Relaxed structures from a DFT study of these cases:
- a 2-atom Sb cluster on bare wurtzite ZnO(10-10)
- a single Sb adatom on bare wurtzite ZnO(10-10)
- a 3-atom Sb cluster on bare wurtzite ZnO(10-10)
- a 4-atom Sb cluster on bare wurtzite ZnO(10-10)
- a 5-atom Sb cluster on bare wurtzite ZnO(10-10)
- a 6-atom Sb cluster on bare wurtzite ZnO(10-10)

They can include metastable forms and reference structures, such as a clean host or a free molecule. Learned potentials proposed many of the starting structures, and made any amorphous part.

A slab (O64Sb4Zn64), relaxed in rev-vdW-DF2 with the first 64 atoms held:
132
Lattice="12.9027 0 0 0 10.3924 0 0 0 27.8" pbc="T T F"
O 1.607 1.972 2
O 4.833 1.972 2
O 8.059 1.972 2
O 11.284 1.972 2
O 1.607 7.168 2
O 4.833 7.168 2
O 8.059 7.168 2
O 11.284 7.168 2
Zn 1.607 0.163 2.344
Zn 4.833 0.163 2.344
Zn 8.059 0.163 2.344
Zn 11.284 0.163 2.344
Zn 1.607 5.359 2.344
Zn 4.833 5.359 2.344
Zn 8.059 5.359 2.344
Zn 11.284 5.359 2.344
Zn 3.22 2.578 2.815
Zn 6.446 2.578 2.815
Zn 9.671 2.578 2.815
Zn 12.897 2.578 2.815
Zn 3.22 7.774 2.815
Zn 6.446 7.774 2.815
Zn 9.671 7.774 2.815
Zn 12.897 7.774 2.815
O 3.22 4.541 2.964
O 6.446 4.541 2.964
O 9.671 4.541 2.964
O 12.897 4.541 2.964
O 3.22 9.737 2.964
O 6.446 9.737 2.964
O 9.671 9.737 2.964
O 12.897 9.737 2.964
O 3.22 1.941 4.765
O 6.446 1.941 4.765
O 9.671 1.941 4.765
O 12.897 1.941 4.765
O 3.22 7.137 4.765
O 6.446 7.137 4.765
O 9.671 7.137 4.765
O 12.897 7.137 4.765
Zn 3.22 5.179 4.878
Zn 6.446 5.179 4.878
Zn 9.671 5.179 4.878
Zn 12.897 5.179 4.878
Zn 3.22 10.376 4.878
Zn 6.446 10.376 4.878
Zn 9.671 10.376 4.878
Zn 12.897 10.376 4.878
Zn 1.607 2.556 5.675
Zn 4.833 2.556 5.675
Zn 8.059 2.556 5.675
Zn 11.284 2.556 5.675
Zn 1.607 7.752 5.675
Zn 4.833 7.752 5.675
Zn 8.059 7.752 5.675
Zn 11.284 7.752 5.675
O 1.607 4.53 5.758
O 4.833 4.53 5.758
O 8.059 4.53 5.758
O 11.284 4.53 5.758
O 1.607 9.726 5.758
O 4.833 9.726 5.758
O 8.059 9.726 5.758
O 11.284 9.726 5.758
O 1.613 1.936 7.592
O 4.844 1.949 7.596
O 8.047 1.949 7.596
O 11.278 1.936 7.592
O 4.849 7.134 7.581
O 8.042 7.134 7.581
O 1.62 7.15 7.603
O 11.271 7.15 7.603
Zn 4.813 10.361 7.627
Zn 8.078 10.361 7.627
Zn 1.607 5.161 7.671
Zn 4.834 5.155 7.667
Zn 8.057 5.155 7.667
Zn 11.284 5.161 7.671
Zn 1.59 10.34 7.663
Zn 11.302 10.34 7.664
Zn 3.23 2.591 8.518
Zn 6.446 2.61 8.544
Zn 9.662 2.591 8.518
Zn 12.897 2.566 8.516
Zn 12.897 7.767 8.524
O 6.446 9.694 8.499
O 12.897 4.542 8.62
O 3.22 4.558 8.623
O 6.446 4.57 8.634
O 9.671 4.558 8.624
Zn 3.264 7.735 8.557
Zn 6.446 7.697 8.609
Zn 9.627 7.735 8.557
O 3.223 9.727 8.588
O 9.668 9.727 8.589
O 12.897 9.746 8.654
Zn 6.446 10.338 10.304
O 3.224 1.927 10.439
O 9.667 1.927 10.439
O 6.446 1.917 10.457
O 12.897 1.924 10.46
O 3.296 7.166 10.479
O 6.445 7.189 10.515
O 9.595 7.167 10.48
O 12.897 7.153 10.469
Zn 3.148 10.346 10.471
Zn 9.743 10.346 10.471
Zn 3.249 5.177 10.598
Zn 6.445 5.191 10.611
Zn 9.642 5.178 10.598
Zn 12.897 5.171 10.59
Zn 12.897 10.336 10.647
Zn 1.614 2.759 11.107
Zn 11.278 2.759 11.107
Zn 1.648 7.901 11.137
Zn 11.242 7.902 11.137
Zn 4.83 2.679 11.264
Zn 8.061 2.68 11.263
O 1.617 4.583 11.441
O 11.274 4.583 11.441
O 4.867 9.806 11.357
O 8.025 9.805 11.357
O 4.843 4.53 11.464
O 8.048 4.531 11.464
O 1.635 9.742 11.483
O 11.256 9.743 11.483
Zn 4.859 7.672 11.636
Zn 8.031 7.671 11.637
Sb 4.968 0.172 13.282
Sb 7.922 0.171 13.284
Sb 4.973 7.864 14.267
Sb 7.914 7.863 14.268

A slab (O64Sb4Zn64), relaxed in PBEsol with the first 64 atoms held:
132
Lattice="12.9027 0 0 0 10.3924 0 0 0 27.8" pbc="T T F"
O 1.607 1.972 2
O 4.833 1.972 2
O 8.059 1.972 2
O 11.284 1.972 2
O 1.607 7.168 2
O 4.833 7.168 2
O 8.059 7.168 2
O 11.284 7.168 2
Zn 1.607 0.163 2.344
Zn 4.833 0.163 2.344
Zn 8.059 0.163 2.344
Zn 11.284 0.163 2.344
Zn 1.607 5.359 2.344
Zn 4.833 5.359 2.344
Zn 8.059 5.359 2.344
Zn 11.284 5.359 2.344
Zn 3.22 2.578 2.815
Zn 6.446 2.578 2.815
Zn 9.671 2.578 2.815
Zn 12.897 2.578 2.815
Zn 3.22 7.774 2.815
Zn 6.446 7.774 2.815
Zn 9.671 7.774 2.815
Zn 12.897 7.774 2.815
O 3.22 4.541 2.964
O 6.446 4.541 2.964
O 9.671 4.541 2.964
O 12.897 4.541 2.964
O 3.22 9.737 2.964
O 6.446 9.737 2.964
O 9.671 9.737 2.964
O 12.897 9.737 2.964
O 3.22 1.941 4.765
O 6.446 1.941 4.765
O 9.671 1.941 4.765
O 12.897 1.941 4.765
O 3.22 7.137 4.765
O 6.446 7.137 4.765
O 9.671 7.137 4.765
O 12.897 7.137 4.765
Zn 3.22 5.179 4.878
Zn 6.446 5.179 4.878
Zn 9.671 5.179 4.878
Zn 12.897 5.179 4.878
Zn 3.22 10.376 4.878
Zn 6.446 10.376 4.878
Zn 9.671 10.376 4.878
Zn 12.897 10.376 4.878
Zn 1.607 2.556 5.675
Zn 4.833 2.556 5.675
Zn 8.059 2.556 5.675
Zn 11.284 2.556 5.675
Zn 1.607 7.752 5.675
Zn 4.833 7.752 5.675
Zn 8.059 7.752 5.675
Zn 11.284 7.752 5.675
O 1.607 4.53 5.758
O 4.833 4.53 5.758
O 8.059 4.53 5.758
O 11.284 4.53 5.758
O 1.607 9.726 5.758
O 4.833 9.726 5.758
O 8.059 9.726 5.758
O 11.284 9.726 5.758
O 4.833 1.926 7.544
O 1.618 1.941 7.569
O 8.049 1.941 7.569
O 11.284 1.939 7.574
Zn 1.598 5.157 7.635
Zn 4.833 5.171 7.619
Zn 8.068 5.157 7.635
O 1.62 7.131 7.569
O 4.833 7.136 7.561
O 8.046 7.131 7.569
O 11.284 7.125 7.567
Zn 4.833 10.348 7.642
Zn 1.608 10.357 7.646
Zn 8.057 10.357 7.646
Zn 11.284 10.352 7.648
Zn 11.284 5.147 7.654
Zn 0 7.773 8.45
Zn 3.25 2.549 8.485
Zn 6.416 2.549 8.484
Zn 0.005 2.577 8.46
Zn 9.661 2.578 8.46
O 3.23 4.525 8.533
O 6.435 4.525 8.533
Zn 3.236 7.795 8.469
Zn 6.43 7.795 8.469
Zn 9.665 7.772 8.45
O 0 4.541 8.576
O 9.666 4.541 8.576
O 3.221 9.749 8.567
O 6.445 9.749 8.566
O 9.67 9.734 8.563
O 12.898 9.734 8.562
O 0.008 1.943 10.385
O 9.658 1.943 10.385
O 3.278 1.963 10.377
O 6.388 1.962 10.374
Zn 3.149 5.153 10.393
Zn 6.516 5.152 10.393
O 0.004 7.127 10.374
O 3.23 7.114 10.358
O 6.436 7.114 10.358
O 9.661 7.127 10.374
Zn 0.002 5.16 10.536
Zn 9.663 5.16 10.537
Zn 0.002 10.367 10.517
Zn 3.252 10.376 10.521
Zn 6.413 10.377 10.52
Zn 9.664 10.367 10.517
Zn 1.649 2.729 10.999
Zn 8.017 2.727 11
Zn 11.284 2.762 10.969
Zn 1.627 7.973 10.953
Zn 8.039 7.973 10.953
Zn 11.284 7.962 10.953
Zn 4.833 7.847 11.229
O 4.832 4.572 11.347
O 1.623 9.775 11.334
O 8.043 9.775 11.334
O 11.284 9.766 11.331
O 1.626 4.55 11.36
O 8.04 4.549 11.361
O 11.284 4.567 11.353
O 4.833 9.7 11.354
Zn 4.833 2.529 11.482
Sb 4.835 5.662 13.093
Sb 4.859 1.852 13.959
Sb 6.286 4.102 14.948
Sb 3.437 4.09 14.979

A slab (O64Sb4Zn64), relaxed in rev-vdW-DF2 with the first 64 atoms held:
132
Lattice="12.9027 0 0 0 10.3924 0 0 0 27.8" pbc="T T F"
O 1.607 1.972 2
O 4.833 1.972 2
O 8.059 1.972 2
O 11.284 1.972 2
O 1.607 7.168 2
O 4.833 7.168 2
O 8.059 7.168 2
O 11.284 7.168 2
Zn 1.607 0.163 2.344
Zn 4.833 0.163 2.344
Zn 8.059 0.163 2.344
Zn 11.284 0.163 2.344
Zn 1.607 5.359 2.344
Zn 4.833 5.359 2.344
Zn 8.059 5.359 2.344
Zn 11.284 5.359 2.344
Zn 3.22 2.578 2.815
Zn 6.446 2.578 2.815
Zn 9.671 2.578 2.815
Zn 12.897 2.578 2.815
Zn 3.22 7.774 2.815
Zn 6.446 7.774 2.815
Zn 9.671 7.774 2.815
Zn 12.897 7.774 2.815
O 3.22 4.541 2.964
O 6.446 4.541 2.964
O 9.671 4.541 2.964
O 12.897 4.541 2.964
O 3.22 9.737 2.964
O 6.446 9.737 2.964
O 9.671 9.737 2.964
O 12.897 9.737 2.964
O 3.22 1.941 4.765
O 6.446 1.941 4.765
O 9.671 1.941 4.765
O 12.897 1.941 4.765
O 3.22 7.137 4.765
O 6.446 7.137 4.765
O 9.671 7.137 4.765
O 12.897 7.137 4.765
Zn 3.22 5.179 4.878
Zn 6.446 5.179 4.878
Zn 9.671 5.179 4.878
Zn 12.897 5.179 4.878
Zn 3.22 10.376 4.878
Zn 6.446 10.376 4.878
Zn 9.671 10.376 4.878
Zn 12.897 10.376 4.878
Zn 1.607 2.556 5.675
Zn 4.833 2.556 5.675
Zn 8.059 2.556 5.675
Zn 11.284 2.556 5.675
Zn 1.607 7.752 5.675
Zn 4.833 7.752 5.675
Zn 8.059 7.752 5.675
Zn 11.284 7.752 5.675
O 1.607 4.53 5.758
O 4.833 4.53 5.758
O 8.059 4.53 5.758
O 11.284 4.53 5.758
O 1.607 9.726 5.758
O 4.833 9.726 5.758
O 8.059 9.726 5.758
O 11.284 9.726 5.758
O 1.617 1.943 7.591
O 4.833 1.927 7.564
O 8.05 1.943 7.59
O 11.284 1.941 7.596
Zn 4.833 5.161 7.642
O 1.619 7.132 7.59
O 4.833 7.137 7.581
O 8.047 7.132 7.59
O 11.284 7.127 7.589
Zn 1.597 5.147 7.659
Zn 8.069 5.147 7.659
Zn 11.284 5.138 7.68
Zn 1.607 10.348 7.67
Zn 4.833 10.338 7.666
Zn 8.059 10.348 7.67
Zn 11.284 10.344 7.673
Zn 3.249 2.534 8.542
Zn 6.417 2.535 8.54
Zn 0.004 2.566 8.519
Zn 9.661 2.566 8.519
Zn 0 7.761 8.509
Zn 3.236 7.78 8.528
Zn 6.43 7.779 8.528
Zn 9.666 7.76 8.51
O 0 4.543 8.638
O 3.229 4.524 8.587
O 6.436 4.524 8.587
O 9.666 4.543 8.638
O 3.22 9.748 8.623
O 6.446 9.747 8.622
O 9.67 9.735 8.623
O 12.898 9.735 8.623
O 6.388 1.962 10.448
O 0.005 7.125 10.449
O 3.235 7.109 10.434
O 6.431 7.108 10.434
O 9.661 7.125 10.45
O 0.008 1.942 10.46
O 9.658 1.942 10.46
O 3.279 1.962 10.45
Zn 3.155 5.135 10.465
Zn 6.51 5.134 10.465
Zn 0.004 5.148 10.618
Zn 9.661 5.148 10.619
Zn 0.002 10.354 10.596
Zn 3.251 10.364 10.592
Zn 6.414 10.365 10.591
Zn 9.663 10.354 10.596
Zn 1.651 2.706 11.141
Zn 8.015 2.705 11.142
Zn 11.284 2.738 11.12
Zn 1.631 7.948 11.099
Zn 8.034 7.948 11.099
Zn 11.284 7.937 11.103
Zn 4.833 7.832 11.362
O 1.633 4.547 11.477
O 8.032 4.546 11.477
O 4.832 4.567 11.469
O 11.284 4.563 11.475
O 4.833 9.699 11.464
O 1.625 9.769 11.453
O 8.041 9.77 11.453
O 11.284 9.761 11.45
Zn 4.833 2.505 11.601
Sb 4.835 5.65 13.233
Sb 4.858 1.773 14.075
Sb 3.42 4.035 15.106
Sb 6.3 4.047 15.077

A slab (O64Sb5Zn64, net moment 1 μB), relaxed in r2SCAN+rVV10 with the first 64 atoms held:
133
Lattice="12.9027 0 0 0 10.3924 0 0 0 27.8" pbc="T T F"
O 1.607 1.972 2
O 4.833 1.972 2
O 8.059 1.972 2
O 11.284 1.972 2
O 1.607 7.168 2
O 4.833 7.168 2
O 8.059 7.168 2
O 11.284 7.168 2
Zn 1.607 0.163 2.344
Zn 4.833 0.163 2.344
Zn 8.059 0.163 2.344
Zn 11.284 0.163 2.344
Zn 1.607 5.359 2.344
Zn 4.833 5.359 2.344
Zn 8.059 5.359 2.344
Zn 11.284 5.359 2.344
Zn 3.22 2.578 2.815
Zn 6.446 2.578 2.815
Zn 9.671 2.578 2.815
Zn 12.897 2.578 2.815
Zn 3.22 7.774 2.815
Zn 6.446 7.774 2.815
Zn 9.671 7.774 2.815
Zn 12.897 7.774 2.815
O 3.22 4.541 2.964
O 6.446 4.541 2.964
O 9.671 4.541 2.964
O 12.897 4.541 2.964
O 3.22 9.737 2.964
O 6.446 9.737 2.964
O 9.671 9.737 2.964
O 12.897 9.737 2.964
O 3.22 1.941 4.765
O 6.446 1.941 4.765
O 9.671 1.941 4.765
O 12.897 1.941 4.765
O 3.22 7.137 4.765
O 6.446 7.137 4.765
O 9.671 7.137 4.765
O 12.897 7.137 4.765
Zn 3.22 5.179 4.878
Zn 6.446 5.179 4.878
Zn 9.671 5.179 4.878
Zn 12.897 5.179 4.878
Zn 3.22 10.376 4.878
Zn 6.446 10.376 4.878
Zn 9.671 10.376 4.878
Zn 12.897 10.376 4.878
Zn 1.607 2.556 5.675
Zn 4.833 2.556 5.675
Zn 8.059 2.556 5.675
Zn 11.284 2.556 5.675
Zn 1.607 7.752 5.675
Zn 4.833 7.752 5.675
Zn 8.059 7.752 5.675
Zn 11.284 7.752 5.675
O 1.607 4.53 5.758
O 4.833 4.53 5.758
O 8.059 4.53 5.758
O 11.284 4.53 5.758
O 1.607 9.726 5.758
O 4.833 9.726 5.758
O 8.059 9.726 5.758
O 11.284 9.726 5.758
O 1.603 7.128 7.545
O 11.289 7.129 7.547
O 4.822 1.933 7.572
O 8.073 1.934 7.57
O 11.29 1.94 7.558
O 1.59 1.951 7.565
Zn 1.611 5.159 7.634
Zn 4.834 5.165 7.642
Zn 8.058 5.165 7.643
Zn 11.283 5.16 7.635
O 4.83 7.145 7.573
O 8.08 7.146 7.584
Zn 1.619 10.382 7.598
Zn 4.837 10.35 7.642
Zn 8.047 10.351 7.635
Zn 11.269 10.369 7.604
Zn 6.45 2.57 8.449
Zn 3.199 2.588 8.46
Zn 9.698 2.608 8.472
Zn 12.879 2.619 8.485
O 6.444 4.534 8.549
O 12.9 4.569 8.547
Zn 9.719 7.73 8.515
Zn 12.896 7.712 8.494
Zn 3.188 7.761 8.464
Zn 6.454 7.778 8.454
O 0.001 9.694 8.455
O 9.68 9.708 8.52
O 3.221 4.545 8.552
O 9.671 4.564 8.554
O 3.197 9.738 8.553
O 6.441 9.743 8.581
Zn 0.005 10.349 10.242
O 9.681 1.929 10.344
O 12.899 1.9 10.328
O 3.196 1.91 10.364
O 6.44 1.928 10.379
O 6.46 7.141 10.378
O 3.175 7.176 10.355
O 9.773 7.152 10.437
O 12.887 7.182 10.366
Zn 3.259 10.344 10.43
Zn 9.588 10.374 10.365
Zn 9.725 5.149 10.518
Zn 3.189 5.19 10.485
Zn 6.447 5.166 10.494
Zn 12.87 5.174 10.49
Zn 6.44 10.35 10.545
Zn 4.811 2.76 10.957
Zn 8.078 2.76 10.961
Zn 4.818 7.908 10.986
Zn 8.11 7.896 10.996
Zn 1.575 2.68 11.144
O 11.308 4.445 11.294
O 1.592 4.526 11.303
O 4.813 4.574 11.291
O 8.07 4.574 11.298
O 4.803 9.731 11.349
O 8.08 9.726 11.329
O 11.308 9.783 11.251
Zn 11.292 2.572 11.364
Zn 1.587 7.677 11.418
O 1.543 9.733 11.393
Zn 11.36 7.74 11.466
Sb 1.343 0.426 13.128
Sb 11.344 0.35 13.075
Sb 1.338 6.496 13.698
Sb 11.583 7.533 14.15
Sb 1.016 8.843 15.193

A slab (O64Sb5Zn64, net moment 1 μB), relaxed in r2SCAN+rVV10 with the first 64 atoms held:
133
Lattice="12.9027 0 0 0 10.3924 0 0 0 27.8" pbc="T T F"
O 1.607 1.972 2
O 4.833 1.972 2
O 8.059 1.972 2
O 11.284 1.972 2
O 1.607 7.168 2
O 4.833 7.168 2
O 8.059 7.168 2
O 11.284 7.168 2
Zn 1.607 0.163 2.344
Zn 4.833 0.163 2.344
Zn 8.059 0.163 2.344
Zn 11.284 0.163 2.344
Zn 1.607 5.359 2.344
Zn 4.833 5.359 2.344
Zn 8.059 5.359 2.344
Zn 11.284 5.359 2.344
Zn 3.22 2.578 2.815
Zn 6.446 2.578 2.815
Zn 9.671 2.578 2.815
Zn 12.897 2.578 2.815
Zn 3.22 7.774 2.815
Zn 6.446 7.774 2.815
Zn 9.671 7.774 2.815
Zn 12.897 7.774 2.815
O 3.22 4.541 2.964
O 6.446 4.541 2.964
O 9.671 4.541 2.964
O 12.897 4.541 2.964
O 3.22 9.737 2.964
O 6.446 9.737 2.964
O 9.671 9.737 2.964
O 12.897 9.737 2.964
O 3.22 1.941 4.765
O 6.446 1.941 4.765
O 9.671 1.941 4.765
O 12.897 1.941 4.765
O 3.22 7.137 4.765
O 6.446 7.137 4.765
O 9.671 7.137 4.765
O 12.897 7.137 4.765
Zn 3.22 5.179 4.878
Zn 6.446 5.179 4.878
Zn 9.671 5.179 4.878
Zn 12.897 5.179 4.878
Zn 3.22 10.376 4.878
Zn 6.446 10.376 4.878
Zn 9.671 10.376 4.878
Zn 12.897 10.376 4.878
Zn 1.607 2.556 5.675
Zn 4.833 2.556 5.675
Zn 8.059 2.556 5.675
Zn 11.284 2.556 5.675
Zn 1.607 7.752 5.675
Zn 4.833 7.752 5.675
Zn 8.059 7.752 5.675
Zn 11.284 7.752 5.675
O 1.607 4.53 5.758
O 4.833 4.53 5.758
O 8.059 4.53 5.758
O 11.284 4.53 5.758
O 1.607 9.726 5.758
O 4.833 9.726 5.758
O 8.059 9.726 5.758
O 11.284 9.726 5.758
O 4.841 1.939 7.548
O 1.624 1.946 7.574
O 8.042 1.94 7.558
O 11.279 1.942 7.571
Zn 1.604 5.162 7.627
Zn 4.863 5.173 7.622
Zn 8.051 5.167 7.615
Zn 11.296 5.166 7.63
O 1.608 7.136 7.573
O 4.84 7.136 7.555
O 8.057 7.128 7.552
O 11.249 7.139 7.588
Zn 1.603 10.36 7.64
Zn 4.828 10.361 7.631
Zn 8.056 10.357 7.636
Zn 11.284 10.352 7.639
Zn -0.001 2.58 8.443
Zn 3.238 7.801 8.444
Zn 6.434 2.549 8.496
Zn 3.256 2.554 8.482
Zn 9.644 2.552 8.464
O 3.241 4.527 8.505
O 9.663 4.524 8.517
Zn 6.46 7.8 8.464
Zn 9.62 7.783 8.516
Zn 12.883 7.772 8.453
O 9.671 9.738 8.533
O 12.897 9.732 8.546
O 6.438 9.754 8.531
O 0 4.544 8.558
O 6.46 4.523 8.565
O 3.217 9.755 8.551
Zn 3.168 5.178 10.348
O 3.237 7.136 10.346
O 6.444 7.105 10.299
O 0.005 1.934 10.363
O 9.643 1.917 10.363
O 3.286 1.972 10.391
O 6.392 1.969 10.371
Zn 6.521 5.172 10.413
Zn 9.739 5.198 10.359
O 9.571 7.143 10.434
O 12.884 7.128 10.379
Zn 0.014 5.16 10.514
Zn 9.652 10.307 10.485
Zn 12.892 10.349 10.494
Zn 3.233 10.376 10.499
Zn 6.432 10.35 10.472
Zn 1.633 2.715 10.985
Zn 11.267 2.711 10.957
Zn 1.617 7.947 10.975
Zn 11.235 7.918 10.986
Zn 4.873 7.899 11.098
Zn 8.029 2.436 11.275
O 1.647 4.543 11.308
O 8.135 4.471 11.344
O 11.275 4.535 11.279
O 4.844 4.621 11.315
O 4.83 9.737 11.315
O 8.036 9.725 11.264
O 11.281 9.739 11.302
O 1.614 9.762 11.302
Zn 4.85 2.55 11.419
Zn 7.935 7.846 11.426
Sb 4.5 5.449 13.201
Sb 8.685 4.889 13.337
Sb 6.843 6.892 13.812
Sb 7.514 2.375 13.952
Sb 4.787 2.768 14.108

A slab (O64Sb5Zn64, net moment 1 μB), relaxed in r2SCAN+rVV10 with the first 64 atoms held:
133
Lattice="12.9027 0 0 0 10.3924 0 0 0 27.8" pbc="T T F"
O 1.607 1.972 2
O 4.833 1.972 2
O 8.059 1.972 2
O 11.284 1.972 2
O 1.607 7.168 2
O 4.833 7.168 2
O 8.059 7.168 2
O 11.284 7.168 2
Zn 1.607 0.163 2.344
Zn 4.833 0.163 2.344
Zn 8.059 0.163 2.344
Zn 11.284 0.163 2.344
Zn 1.607 5.359 2.344
Zn 4.833 5.359 2.344
Zn 8.059 5.359 2.344
Zn 11.284 5.359 2.344
Zn 3.22 2.578 2.815
Zn 6.446 2.578 2.815
Zn 9.671 2.578 2.815
Zn 12.897 2.578 2.815
Zn 3.22 7.774 2.815
Zn 6.446 7.774 2.815
Zn 9.671 7.774 2.815
Zn 12.897 7.774 2.815
O 3.22 4.541 2.964
O 6.446 4.541 2.964
O 9.671 4.541 2.964
O 12.897 4.541 2.964
O 3.22 9.737 2.964
O 6.446 9.737 2.964
O 9.671 9.737 2.964
O 12.897 9.737 2.964
O 3.22 1.941 4.765
O 6.446 1.941 4.765
O 9.671 1.941 4.765
O 12.897 1.941 4.765
O 3.22 7.137 4.765
O 6.446 7.137 4.765
O 9.671 7.137 4.765
O 12.897 7.137 4.765
Zn 3.22 5.179 4.878
Zn 6.446 5.179 4.878
Zn 9.671 5.179 4.878
Zn 12.897 5.179 4.878
Zn 3.22 10.376 4.878
Zn 6.446 10.376 4.878
Zn 9.671 10.376 4.878
Zn 12.897 10.376 4.878
Zn 1.607 2.556 5.675
Zn 4.833 2.556 5.675
Zn 8.059 2.556 5.675
Zn 11.284 2.556 5.675
Zn 1.607 7.752 5.675
Zn 4.833 7.752 5.675
Zn 8.059 7.752 5.675
Zn 11.284 7.752 5.675
O 1.607 4.53 5.758
O 4.833 4.53 5.758
O 8.059 4.53 5.758
O 11.284 4.53 5.758
O 1.607 9.726 5.758
O 4.833 9.726 5.758
O 8.059 9.726 5.758
O 11.284 9.726 5.758
O 1.601 1.934 7.551
O 11.297 1.934 7.55
O 4.82 1.955 7.579
O 8.068 1.952 7.576
Zn 1.621 5.18 7.601
Zn 4.846 5.15 7.64
Zn 8.053 5.156 7.639
Zn 11.265 5.174 7.602
O 1.59 7.146 7.57
O 4.829 7.127 7.567
O 8.073 7.131 7.568
O 11.286 7.137 7.56
Zn 1.612 10.358 7.636
Zn 4.834 10.368 7.641
Zn 8.056 10.365 7.641
Zn 11.281 10.358 7.635
O 12.894 4.5 8.449
Zn 3.212 7.79 8.442
Zn 6.452 7.773 8.446
Zn 9.711 2.548 8.485
Zn 12.9 2.518 8.514
Zn 3.179 2.566 8.487
Zn 6.447 2.583 8.46
O 3.208 4.542 8.54
O 9.684 4.525 8.54
Zn 9.692 7.801 8.471
Zn 12.873 7.814 8.475
O 6.444 9.735 8.548
O 9.668 9.755 8.549
O 12.899 9.762 8.547
O 6.449 4.548 8.582
O 3.224 9.744 8.552
Zn 0.009 5.137 10.241
O 9.681 7.114 10.347
O 12.893 7.094 10.342
O 3.161 1.98 10.386
O 6.446 1.957 10.384
O 9.739 1.972 10.385
O 12.894 2.003 10.396
Zn 3.268 5.166 10.414
Zn 9.613 5.159 10.402
O 3.203 7.128 10.359
O 6.447 7.128 10.37
Zn 3.209 0.001 10.495
Zn 12.867 0.008 10.49
Zn 6.45 5.158 10.546
Zn 6.45 10.375 10.496
Zn 9.712 10.373 10.504
Zn 4.804 2.727 11
Zn 8.096 2.708 11.011
Zn 1.577 7.952 10.997
Zn 4.824 7.96 10.961
Zn 8.079 7.963 10.954
O 8.084 4.539 11.344
O 1.569 4.574 11.285
O 4.81 4.553 11.342
O 11.336 4.587 11.332
Zn 11.28 7.807 11.303
O 11.297 9.663 11.269
O 1.59 9.768 11.296
O 4.826 9.771 11.297
O 8.073 9.774 11.295
Zn 1.585 2.429 11.483
Zn 11.308 2.513 11.467
Sb 11.5 5.704 13.049
Sb 1.447 5.135 13.259
Sb 11.494 1.712 13.938
Sb 1.362 2.466 14.111
Sb 10.079 3.953 14.71

A slab (O64Sb5Zn64, net moment 1 μB), relaxed in r2SCAN+rVV10 with the first 64 atoms held:
133
Lattice="12.9027 0 0 0 10.3924 0 0 0 27.8" pbc="T T F"
O 1.607 1.972 2
O 4.833 1.972 2
O 8.059 1.972 2
O 11.284 1.972 2
O 1.607 7.168 2
O 4.833 7.168 2
O 8.059 7.168 2
O 11.284 7.168 2
Zn 1.607 0.163 2.344
Zn 4.833 0.163 2.344
Zn 8.059 0.163 2.344
Zn 11.284 0.163 2.344
Zn 1.607 5.359 2.344
Zn 4.833 5.359 2.344
Zn 8.059 5.359 2.344
Zn 11.284 5.359 2.344
Zn 3.22 2.578 2.815
Zn 6.446 2.578 2.815
Zn 9.671 2.578 2.815
Zn 12.897 2.578 2.815
Zn 3.22 7.774 2.815
Zn 6.446 7.774 2.815
Zn 9.671 7.774 2.815
Zn 12.897 7.774 2.815
O 3.22 4.541 2.964
O 6.446 4.541 2.964
O 9.671 4.541 2.964
O 12.897 4.541 2.964
O 3.22 9.737 2.964
O 6.446 9.737 2.964
O 9.671 9.737 2.964
O 12.897 9.737 2.964
O 3.22 1.941 4.765
O 6.446 1.941 4.765
O 9.671 1.941 4.765
O 12.897 1.941 4.765
O 3.22 7.137 4.765
O 6.446 7.137 4.765
O 9.671 7.137 4.765
O 12.897 7.137 4.765
Zn 3.22 5.179 4.878
Zn 6.446 5.179 4.878
Zn 9.671 5.179 4.878
Zn 12.897 5.179 4.878
Zn 3.22 10.376 4.878
Zn 6.446 10.376 4.878
Zn 9.671 10.376 4.878
Zn 12.897 10.376 4.878
Zn 1.607 2.556 5.675
Zn 4.833 2.556 5.675
Zn 8.059 2.556 5.675
Zn 11.284 2.556 5.675
Zn 1.607 7.752 5.675
Zn 4.833 7.752 5.675
Zn 8.059 7.752 5.675
Zn 11.284 7.752 5.675
O 1.607 4.53 5.758
O 4.833 4.53 5.758
O 8.059 4.53 5.758
O 11.284 4.53 5.758
O 1.607 9.726 5.758
O 4.833 9.726 5.758
O 8.059 9.726 5.758
O 11.284 9.726 5.758
O 1.595 7.131 7.55
O 1.606 1.941 7.559
O 4.819 1.934 7.568
O 8.062 1.929 7.567
O 11.3 1.948 7.569
Zn 1.609 5.163 7.635
Zn 4.835 5.168 7.641
Zn 8.057 5.171 7.641
Zn 11.28 5.162 7.637
O 4.824 7.147 7.575
O 11.29 7.131 7.551
O 8.071 7.15 7.58
Zn 8.046 10.345 7.64
Zn 1.627 10.37 7.601
Zn 4.839 10.351 7.639
Zn 11.271 10.374 7.602
Zn 6.44 2.576 8.447
Zn 9.679 2.593 8.443
Zn 0.017 2.616 8.472
Zn 3.2 2.603 8.47
O 6.447 4.538 8.549
O 3.223 4.558 8.547
O 12.894 4.564 8.547
Zn 3.181 7.745 8.485
Zn 12.894 7.715 8.513
Zn 6.444 7.776 8.462
Zn 9.712 7.759 8.488
O 3.207 9.723 8.541
O 9.684 9.736 8.539
O 12.901 9.698 8.451
O 9.668 4.546 8.552
O 6.442 9.742 8.582
Zn 12.889 10.331 10.245
O 0.001 1.897 10.34
O 3.209 1.916 10.348
O 6.445 1.928 10.371
O 9.689 1.927 10.359
O 3.154 7.169 10.382
O 6.443 7.15 10.387
O 9.729 7.171 10.385
O 12.898 7.199 10.393
Zn 3.278 10.354 10.403
Zn 9.625 10.357 10.414
Zn 0.021 5.205 10.488
Zn 3.182 5.178 10.501
Zn 6.441 5.175 10.496
Zn 9.683 5.194 10.496
Zn 6.442 10.35 10.544
Zn 11.314 2.748 11
Zn 4.814 2.76 10.957
Zn 8.069 2.758 10.964
Zn 4.794 7.905 11.013
Zn 8.088 7.917 11.004
Zn 1.61 2.62 11.292
O 1.593 4.476 11.271
O 4.818 4.573 11.295
O 8.065 4.57 11.296
O 11.301 4.565 11.296
O 4.808 9.735 11.345
O 8.082 9.745 11.341
O 1.559 9.778 11.341
O 11.325 9.769 11.283
Zn 11.306 7.627 11.481
Zn 1.583 7.701 11.467
Sb 1.392 0.503 13.055
Sb 11.442 10.327 13.26
Sb 1.399 6.89 13.931
Sb 11.529 7.655 14.11
Sb 2.76 9.145 14.769
